KSnF₃ (space group R3̄) was studied in SevenNet-0 (machine-learned potential) (remark: without LO-TO splitting), where its maximum zone-center phonon frequency (no LO-TO splitting) equals 386 cm^-1. Within EAM (force field), Ti4CoAg (space group P4/mmm) (remark: without LO-TO splitting) is found to have a maximum zone-center phonon frequency (no LO-TO splitting) of 285 cm^-1. Within MACE-MPA-0 (machine-learned potential), ScBi₂AlO₆ (space group P2₁/c) (remark: without LO-TO splitting) is found to have a maximum zone-center phonon frequency (no LO-TO splitting) of 613 cm^-1. FeCo₅Ni₂ (space group I4/mmm) was studied in MACE-MPA-0 (machine-learned potential) (remark: without LO-TO splitting), where its maximum zone-center phonon frequency (no LO-TO splitting) equals 244 cm^-1. Ge₅Si (space group P2₁/m) was studied in PET-MAD-S 1.6 (machine-learned potential) (remark: without LO-TO splitting), where its maximum zone-center phonon frequency (no LO-TO splitting) equals 383 cm^-1. GeSeTe (space group Pmm2) was studied in DFT-LDA (remark: without LO-TO splitting), where its maximum zone-center phonon frequency (no LO-TO splitting) equals 290 cm^-1. Within r2SCAN meta-GGA, Fe₅Pt₂Pd₂Ni (space group P4mm) (remark: without LO-TO splitting) is found to have a maximum zone-center phonon frequency (no LO-TO splitting) of 265 cm^-1. Pb₃Sn₂S₄Se (space group I4mm) was studied in DFT (PBEsol) (remark: without LO-TO splitting), where its maximum zone-center phonon frequency (no LO-TO splitting) equals 217 cm^-1. In₅N₂AsSb₂ (space group Cm) was studied in PET-MAD-S 1.6 (machine-learned potential) (remark: without LO-TO splitting), where its maximum zone-center phonon frequency (no LO-TO splitting) equals 506 cm^-1. Ta₅W₄Mo (space group P4/mmm) was studied in PET-OMAD-S (machine-learned potential) (remark: without LO-TO splitting), where its maximum zone-center phonon frequency (no LO-TO splitting) equals 219 cm^-1. Ru₃GaAl₂ (space group Cmmm) was studied in SevenNet-0 (machine-learned potential) (remark: without LO-TO splitting), where its maximum zone-center phonon frequency (no LO-TO splitting) equals 300 cm^-1. Mg₃Au₂In (space group P4/mmm) was studied in DFT-LDA (remark: without LO-TO splitting), where its maximum zone-center phonon frequency (no LO-TO splitting) equals 282 cm^-1. Within DFT (PBEsol), CuSn₄ (space group P4/nbm) (remark: without LO-TO splitting) is found to have a maximum zone-center phonon frequency (no LO-TO splitting) of 147 cm^-1. Within MACE-MPA-0 (machine-learned potential), TiPdAl (space group P6₃/mmc) (remark: without LO-TO splitting) is found to have a maximum zone-center phonon frequency (no LO-TO splitting) of 297 cm^-1. Mg5La2Y (space group I4/mmm) was studied in PET-MAD-S 1.6 (machine-learned potential) (remark: without LO-TO splitting), where its maximum zone-center phonon frequency (no LO-TO splitting) equals 222 cm^-1. Ta2W9Mo (space group P-3m1) was studied in PET-MAD-S 1.6 (machine-learned potential) (remark: without LO-TO splitting), where its maximum zone-center phonon frequency (no LO-TO splitting) equals 211 cm^-1. Cs₂Cd₂SnTe₄ (space group C2/m) was studied in DFT (PBEsol) (remark: without LO-TO splitting), where its maximum zone-center phonon frequency (no LO-TO splitting) equals 159 cm^-1. Mn₅Al (space group Cmmm) was studied in MACE-MPA-0 (machine-learned potential) (remark: without LO-TO splitting), where its maximum zone-center phonon frequency (no LO-TO splitting) equals 295 cm^-1. BaH₂TeO₂F₄ (space group Pmn2₁) was studied in SevenNet-0 (machine-learned potential) (remark: without LO-TO splitting), where its maximum zone-center phonon frequency (no LO-TO splitting) equals 3436 cm^-1. Co₂Cu₅ (space group I4/mmm) was studied in MACE-MPA-0 (machine-learned potential) (remark: without LO-TO splitting), where its maximum zone-center phonon frequency (no LO-TO splitting) equals 232 cm^-1. Ti₂NbCN₂ (space group I4mm) was studied in DFT (PBEsol) (remark: without LO-TO splitting), where its maximum zone-center phonon frequency (no LO-TO splitting) equals 669 cm^-1. Cr2Mn3Al (space group P4/mmm) was studied in MACE-MPA-0 (machine-learned potential) (remark: without LO-TO splitting), where its maximum zone-center phonon frequency (no LO-TO splitting) equals 271 cm^-1. Ni₂MoGe₃ (space group Pmc2₁) was studied in PET-OMat-S (machine-learned potential) (remark: without LO-TO splitting), where its maximum zone-center phonon frequency (no LO-TO splitting) equals 299 cm^-1. FePdSb₄ (space group P2₁/c) was studied in PET-OMat-S (machine-learned potential) (remark: without LO-TO splitting), where its maximum zone-center phonon frequency (no LO-TO splitting) equals 266 cm^-1.